r2SCAN predicts that AgSiP [R3m, rhombohedral] has a calculated smallest direct gap of 1.316 eV. Experiment gives unstrained In2Ge2O7 (C2/m) a band gap of 4.43 eV. DD-RSH-CAM predicts that monoclinic indium digermanate (+3.6% shear strain between [100] and [010]) has a calculated smallest direct gap of 5.643 eV. r²SCAN+rVV10 gives Al3InP3Sb [Pmm2, orthorhombic] a calculated smallest direct gap of 1.208 eV. M06-SX predicts that Zn2Na2PAs [P-6m2, hexagonal] has a calculated smallest direct gap of 1.710 eV.